P4/mmm TiAl(101)/Fd-3m La2Hf2O7(110) interface by r2SCAN+rVV10 (remark: this method failed a lab check: work of separation) -> work of separation 1.03 J/m²
I4/m Zr5Te4(100) on F-43m SiGe(110) by r2SCAN+rVV10 with HSE06 band edges (remark: this method failed a lab check: a barrier's change between two metals on one substrate) -> electron barrier 0.81 eV, hole barrier 0.20 eV
TiN(001)/ZrO2(001) (tetragonal zirconia type) by r2SCAN+rVV10 with HSE06 band edges -> electron barrier 1.13 eV [expt.: TiN on ZrO2: Schottky barrier for electrons = 2 eV (film, in ZrO2/SrO/ZrO2 capacitor stack, approximate, internal photoemission)]
Pnma GeSe(001) on Pm-3m LaAlO3(110) by r2SCAN+rVV10 with HSE06 band edges -> valence offset (film less substrate) 2.71 eV, conduction offset (film less substrate) -0.82 eV
Ta(110)/HfO2(100) (polar orthorhombic hafnia type) by r2SCAN+rVV10 (remark: this method failed a lab check: a work of adhesion's change between two substrates) -> work of separation 2.56 J/m², work of adhesion (at most twice the metal's surface energy) 2.56 J/m², contact angle 96 degrees
a-ZrO2 with a crystalline MoZrC2 metal gate by r²SCAN (remark: a learned potential made the glass; this method failed its lab check) -> effective work function 4.144 eV
Pd on ZnO(000-1) by r2SCAN with HSE06 band edges (remark: this method failed its lab check) -> electron barrier 0.82 eV, hole barrier 1.68 eV [expt.: Pd on ZnO: Schottky barrier for electrons = 0.68 eV ((000-1) face, remote oxygen plasma, vacuum unbroken, C-V)]
Rh(111)/rock salt-structured BaO(001) by r2SCAN+rVV10 with HSE06 band edges -> electron barrier 1.77 eV
monolayer MoTe2 on PdBi2 by r2SCAN+rVV10 with HSE06 band edges (remark: this method failed a lab check: a barrier's change between two contacts, against spectra) -> electron barrier 0.362 eV, hole barrier 1.014 eV
4H-SiC–a-Hf0.6Y0.4O1.8 interface by r²SCAN (remark: a learned potential made the glass) -> insulator density 7.385 g/cm³, insulator's optical permittivity 3.933
PdSn4/ZnO(0001) interface by r2SCAN with HSE06 band edges (remark: this method failed its lab check) -> electron barrier 0.27 eV, hole barrier 2.23 eV
β-Al0.75Ga1.25O3/β-Al0.5In0.25Ga1.25O3 on β-Ga2O3(010) by a dielectric-dependent hybrid + spin-orbit coupling (remark: this method failed a lab check: barrier for holes) -> hole barrier from the first layer into the second -0.067 eV
Al0.5Ga0.5As0.625P0.375/InxAl1−xP (x = 0.375) interface on a (001) GaAs substrate by HSE06 + spin-orbit coupling -> electron barrier from the first layer into the second -0.157 eV, hole barrier from the first layer into the second 0.420 eV, calculated first layer's gap 1.879 eV, calculated second layer's gap 2.141 eV
a-ZrO2 with a largely disordered NiTi metal gate, with 2 interfacial O atoms per nm² by r²SCAN (remark: a learned potential made the glass) -> work function of the parted electrode 3.731 eV, unrelaxed work of separation 4.322 J/m²
N_Si at the C49-TiSi2(131)/Si(111) interface, at a coverage of 1.3 × 10¹⁴ atoms cm⁻² by r²SCAN (remark: another sort of site lies lower; a nearly equal site gives another shift; the reference site may not be converged; an idealized interface; this method failed its lab check) -> segregation energy (from the interior of Si) -1.66 eV, segregation energy (from the interior of C49-TiSi2) -1.48 eV, partition energy (inside C49-TiSi2 less inside Si) -0.18 eV
As in place of Ge at the interface of NiGe(101) on Ge(111), 1.79×10¹⁴ per cm² by r²SCAN (remark: a lone dopant may differ; an idealized interface; this method failed its lab check) -> electron barrier 0.27 eV, hole barrier 0.09 eV
I41/amd Sn(110)/Imma SiB3(010) interface by r2SCAN+rVV10 -> shortest distance across 2.27 Å, interface dipole -1.49 eV
a-HfO2 with a largely disordered RhTi metal gate, with 4.5 interfacial O atoms per nm² by r²SCAN (remark: a learned potential made the glass; this method failed its lab check) -> effective work function 4.038 eV
Si–a-Al0.6Si0.4O1.7 interface by dielectric-dependent PBE0 (remark: a learned potential made the glass; this method failed its lab check) -> calculated insulator gap 8.142 eV
Pd(001) on SrHfO3(001) (orthorhombic perovskite structure) by r2SCAN+rVV10 with HSE06 band edges -> electron barrier 2.63 eV
I4/mmm NbPd3(101)/P63/mmc GaS(0001) interface by r2SCAN+rVV10 (remark: this method failed a lab check: work of separation) -> work of separation 1.37 J/m²
I-42d CuInSe2(110)/I-42d AgInS2(110) interface, coincidence cell 2 by r2SCAN+rVV10 -> work of separation 1.13 J/m², shortest distance across 2.27 Å, interface dipole -0.20 eV
TiPt8/Si(111) interface by r2SCAN with HSE06 band edges (remark: this method failed its lab check) -> electron barrier 0.45 eV, hole barrier 0.66 eV
a-Al2O3 with a Bi3W metal gate by r²SCAN (remark: a learned potential made the glass) -> work function of the parted electrode 4.016 eV, unrelaxed work of separation 0.186 J/m²
P21/c Ag2SiS3(001)/P42/mnm Bi2MgO6(100) interface by r2SCAN+rVV10 -> work of separation 0.86 J/m², shortest distance across 1.59 Å, interface dipole 0.34 eV
P_Si at the TiC(111)/4H-SiC(0001) interface, at a coverage of 0.76 × 10¹⁴ atoms cm⁻² by r²SCAN (remark: the reference site may not be converged; an idealized interface; this method failed its lab check on Si and Ge) -> segregation energy (from the interior of 4H-SiC) -1.47 eV
Fddd TiSi2(010) on a P-3m1 Ba5Ta4O15(0001) substrate by r2SCAN+rVV10 with HSE06 band edges (remark: this method failed a lab check: a barrier's change between two metals on one substrate) -> electron barrier 0.20 eV, hole barrier 4.14 eV
P21/m HfTe3(001)/F-43m CdTe(110) interface by r2SCAN+rVV10 -> shortest distance across 3.68 Å, interface dipole 0.00 eV
Ga_Si at the C49-TiSi2(010)/Si(001) interface, at a coverage of 0.84 × 10¹⁴ atoms cm⁻² by r²SCAN (remark: a nearly equal site gives another shift; an idealized interface; this method failed its lab check) -> shift of the electron barrier (doped less clean) 0.08 eV
Pnnm OsSb2(110)/F-43m AlAs(110) interface by r2SCAN+rVV10 -> work of separation 0.97 J/m², shortest distance across 2.56 Å, interface dipole -0.43 eV
Y(0001)/1L-SnSe2 by r2SCAN+rVV10 with HSE06 band edges (remark: the sheet didn't stay whole; this method failed a lab check: a barrier's change between two contacts, against spectra) -> electron barrier -0.063 eV, hole barrier 1.498 eV
Fm-3m Co2MnGe(100)/R-3m CuAlO2(01-12) interface by r2SCAN+rVV10 (remark: this method failed a lab check: work of separation) -> work of separation 1.70 J/m²